Simulation summary

| compound | case | functional | result |
|---|---|---|---|
| vapor-phase exchange reaction [Sc(N(CH3)2)3] + Si2H6 → [ScH(N(CH3)2)2] + CH3N(CH3)SiH2SiH3 | - | ωB97X-D3(BJ) | bond length r(Sc–N) (reactant 1, reacting bond) 2.00 angstrom; Mayer's bond order for the reacting scandium-nitrogen bond in the first-listed reactant 0.88; Sc partial charge in the first reactant (Hirshfeld scheme) 0.68 e; d(Si–H) of the reacting bond in the second reactant 1.49 angstrom; second-reactant Mayer bond order for the Si–H bond that undergoes reaction 0.95; Si Hirshfeld charge (reaction site, second reactant) 0.2 e |
| first transition state in the aqueous cleavage of the Sc-N bond of ScF2(H2O)-NHSc(OH)2(H2O) (a cluster model of ScN) by H2O2 (keeping its O-O bond) | 3 further explicit waters, etchant at 1 mol/L, a path on which the metal first binds the new group; at this point: Sc-O forms and H transfer | B3LYP-D4/C-PCM | distance between the central Sc and the leaving N 2.145 angstrom; unsigned wavenumber of the imaginary mode 128 1/cm; d(Sc–O) of the forming bond 3.010 angstrom; angle of the bond being formed to the leaving-group bond 90 ° |